Simulation summary

## Y3Au2 (P4/mbm, no. 127), V_{Y}^0 defect (14-fold site), 30-atom cell, Au-rich
MACE-MPA-0 (machine-learned potential) results
formation energy: 0.13 eV

## LaB6 (Pm-3m, no. 221), V_{La}^0 defect, 28-atom cell, B-rich
PBEsol results
formation energy: 0.76 eV

## ordered Ga0.5Al0.5P0.75As0.25 (Pm, no. 6), As_{i}^0 defect, 32-atom cell, from the pure elements
PBEsol+D3(BJ) results
remark: doubtful: it includes the strain energy of another functional's geometry
formation energy: 3.53 eV

## W5Ge3 (P63/mcm, no. 193), V_{Ge}^0 defect, 32-atom cell, Ge-rich
PET-OMAD-S (machine-learned potential) results
formation energy: 1.54 eV

## TaW3S8 (Pmm2, no. 25), V_{W}^0 defect (site 3 of 3), 24-atom cell, from the pure elements
PBEsol results
remark: doubtful: it includes the strain energy of another functional's geometry
formation energy: 6.38 eV

## Nb2CN (P-3m1, no. 164), N_{i}^0 defect, 36-atom cell, from the pure elements
r2SCAN results
remark: doubtful: it includes the strain energy of another functional's geometry
formation energy: 4.01 eV

## ZrS2, S_{Zr}^0 defect in a sheet, under -0.75% of biaxial strain in its plane, 36-atom cell, S-rich
PBEsol results
formation energy: 1.33 eV

## TaNbCN (Pm), neutral Ta vacancy (site 1 of 3), 24-atom cell, from the pure elements
PET-OMat-S (machine-learned potential) results
formation energy: 2.63 eV

## ordered In0.5Ga0.5As0.5Sb0.5 (Pmm2, no. 25), As_{Sb}^0 defect, 32-atom cell, from the pure elements
LDA results
remark: doubtful: it includes the strain energy of another functional's geometry
formation energy: -0.20 eV

## RuFeS4 (P2/m, no. 10), V_{Ru}^0 defect, under +1.5% of biaxial strain in the (010) plane (on the ordered crystal's own axes), 24-atom cell, from the pure elements
PBEsol results
formation energy: 2.76 eV

## rocksalt YSb (Fm-3m, no. 225), V_{Sb}^0 defect, 32-atom cell, Y-rich
PBEsol results
formation energy: 0.73 eV

## LiAg2Al (Fm-3m, no. 225), V_{Al}^0 defect, 32-atom cell, from the pure elements
PBE results
formation energy: 1.30 eV

## ordered Si2.5Ge0.5C2 (I-4, no. 82), H_{i}^0 defect, 40-atom cell, from the pure elements
PBEsol results
remark: doubtful: it includes the strain energy of another functional's geometry
formation energy: 1.54 eV

## trechmannite (AgAsS2), Ag_{i}^0 defect, 24-atom cell, from the pure elements
PET-MAD-S 1.6+D3(BJ) (machine-learned potential) results
formation energy: 1.16 eV

## ordered Zr0.75Ti0.25N (P4/mmm, no. 123), V_{Ti}^0 defect, under +0.75% of biaxial strain in the (001) plane, 32-atom cell, from the pure elements
PET-MAD-S 1.6 (machine-learned potential) results
formation energy: 2.26 eV

## ordered Ba0.5Sr0.5GeO3 (P4/mmm, no. 123), Ge_{Sr}^0 defect, 40-atom cell, from the pure elements
PBEsol results
formation energy: 5.42 eV

## AgNO2 (Imm2), neutral Ag vacancy, 32-atom cell, from the pure elements
r²SCAN+D3(BJ) results
formation energy: 0.99 eV

## Hf2ZrCN2 (P-3m1), neutral Zr vacancy, 24-atom cell, from the pure elements
revPBE results
remark: doubtful: it includes the strain energy of another functional's geometry
formation energy: 2.75 eV

## Al2O3 (R-3, no. 148), V_{Al}^0 defect (site 3 of 3), 40-atom cell, Al-rich
LDA results
remark: doubtful: it includes the strain energy of another functional's geometry
formation energy: 11.93 eV

## PdTe2 (Pa-3), neutral Te vacancy, 24-atom cell, Te-rich
LDA results
remark: doubtful: it includes the strain energy of another functional's geometry
formation energy: 2.14 eV

## Zr10Al6O (P-31m), neutral Al vacancy, 34-atom cell, from the pure elements
PBE results
formation energy: 2.16 eV

## ordered Hf0.5Zr0.5O2 (P-4m2, no. 115), V_{Zr}^0 defect, 24-atom cell, from the pure elements
PBEsol results
formation energy: 16.48 eV

## ZrTe2 (P-3m1, no. 164), Li_{i}^0 defect, 27-atom cell, Zr-rich
PBEsol results
remark: doubtful: it includes the strain energy of another functional's geometry
formation energy: -1.26 eV

## ordered Sn0.5Ge0.5 (Pmma, no. 51), V_{Ge}^0 defect, 32-atom cell, Ge-rich
r2SCAN results
formation energy: 1.88 eV

## ordered PtTe0.25S0.75Se (P3, no. 143), V_{Se}^0 defect (site 1 of 2), 36-atom cell, from the pure elements
PBEsol results
remark: doubtful
formation energy: 1.95 eV

## YAlO3 (Imma), neutral O vacancy (5-fold site), 40-atom cell, from the pure elements
SevenNet-l3i5 (machine-learned potential) results
formation energy: 7.70 eV

## Ga2Al2N3As (Cm), neutral Al vacancy (next to 4 N), 32-atom cell, from the pure elements
PET-MAD-S 1.6 (machine-learned potential) results
formation energy: 5.09 eV

## ScSi2NbO8 (I-4m2, no. 119), Nb_{Si}^0 defect (site 2 of 2), 36-atom cell, from the pure elements
PET-OMat-S (machine-learned potential) results
formation energy: 2.72 eV

## C49 TiSi2, V_{Ti}^0 defect, 30-atom cell, Si-rich
PBEsol results
formation energy: 0.98 eV

## ZnCd3Te4 (P-43m), neutral H interstitial, 32-atom cell, from the pure elements
PBE+D3(BJ) results
remark: doubtful: it includes the strain energy of another functional's geometry
formation energy: 2.14 eV

## half-Heusler LiMgBi (F-43m, no. 216), V_{Bi}^0 defect, 24-atom cell, from the pure elements
AM05 results
formation energy: 2.70 eV

## ordered Hf0.5Ti0.5N (P4/mmm, no. 123), Hf_{Ti}^0 defect, 32-atom cell, from the pure elements
PET-MAD-S 1.6 (machine-learned potential) results
formation energy: 0.02 eV